Computed values

TaVGa2 in Amm2, -0.8% biaxial strain in the (001) plane
functional: PBEsol
mean density of states in a window of roughly ±0.2 eV centred on E_F: 0.364 states/eV per atom
mean magnitude of the group velocity on the Fermi surface: 3.644 10⁵ m/s
ΔE vs. the undeformed cell: 1.680 meV atom⁻¹
avg. in-plane stress (+ = tension): -2.155 GPa

LuTaO4 (lutetium orthotantalate) in P2/c, +0.8% strain applied along the [010] axis
functional: PBEsol
remark: without LO-TO splitting
highest Γ-point phonon frequency: 805 cm⁻¹